DFT results

| Compound | Symmetry | Theory | Resistivity at 300 K [μΩ cm] |
|---|---|---|---|
| Hf3CN2 | I4/mmm, tetragonal | r²SCAN | 13.3 |